Crystal; Symmetry; Functional; Remark; Result
Sn3Ag12Sb; Pmm2; PET-OMat-S (machine-learned potential); without LO-TO splitting; highest zone-center phonon 137 cm⁻¹
TlLaSSe; R3m; GGA-PBE; -; hole mass (harmonic mean over directions) 0.412 m_e